Compound, Method, Result
gas-phase reaction Si5H12 → Si(SiH3)3 + SiH3, PBE0-D3(BJ), "Si-Si distance to the leaving ligand in the reactant 2.336 Å; Wiberg-Mayer bond order to the leaving group (total) 0.99; relaxed force constant of the cleaved bond, before cleavage 163 N/m; Σq_Bader over the atoms of the leaving ligand, reactant state 0.00 e; electronic bond dissociation energy without fragment relaxation 311 kJ mol⁻¹"
gas-phase reaction Si(SiH3)Cl3 → SiCl3 + SiH3, PBE0-D3(BJ), "Si-Si distance to the leaving ligand in the reactant 2.330 Å; Wiberg-Mayer bond order to the leaving group (total) 0.91; relaxed force constant of the cleaved bond, before cleavage 175 N/m; Σq_Bader over the atoms of the leaving ligand, reactant state 0.51 e; electronic bond dissociation energy without fragment relaxation 321 kJ mol⁻¹"
gas-phase reaction Si(SiCl3)(OMe)3 → Si(OMe)3 + SiCl3, PBE0-D3(BJ), "Si-Si distance to the leaving ligand in the reactant 2.352 Å; Wiberg-Mayer bond order to the leaving group (total) 0.75; relaxed force constant of the cleaved bond, before cleavage 163 N/m; Σq_Bader over the atoms of the leaving ligand, reactant state -0.58 e; electronic bond dissociation energy without fragment relaxation 343 kJ mol⁻¹"
gas-phase reaction Si(SiH3)(OMe)3 → Si(OMe)3 + SiH3, PBE0-D3(BJ), "Si-Si distance to the leaving ligand in the reactant 2.338 Å; Wiberg-Mayer bond order to the leaving group (total) 0.88; relaxed force constant of the cleaved bond, before cleavage 172 N/m; electronic bond dissociation energy without fragment relaxation 336 kJ mol⁻¹"
gas-phase reaction Si(SiMe3)(OMe)3 → Si(OMe)3 + SiMe3, PBE0-D3(BJ), "Si-Si distance to the leaving ligand in the reactant 2.343 Å; Wiberg-Mayer bond order to the leaving group (total) 0.85; relaxed force constant of the cleaved bond, before cleavage 170 N/m; Σq_Bader over the atoms of the leaving ligand, reactant state 0.48 e; electronic bond dissociation energy without fragment relaxation 339 kJ mol⁻¹"
gas-phase reaction Si(SiH3)(NMe2)3 → Si(NMe2)3 + SiH3, PBE0-D3(BJ), "Si-Si distance to the leaving ligand in the reactant 2.357 Å; Wiberg-Mayer bond order to the leaving group (total) 0.87; relaxed force constant of the cleaved bond, before cleavage 157 N/m; electronic bond dissociation energy without fragment relaxation 328 kJ mol⁻¹"